DFT results

crystal; space group; system; method; remark; result
orthorhombic magnesium germanium nitride; -; uniaxial strain ε = +1.5% along [001]; GGA-PBEsol; -; "first-shell Ge bond distance (max.) 1.877 angstrom; average strain perpendicular to the loading direction -0.324 %"
molysite (ferric chloride); R-3, No. 148; uniaxial strain ε = +2% along [11-20]; rVV10; not the ground state; net magnetic moment μ 1.2 μ_B/atom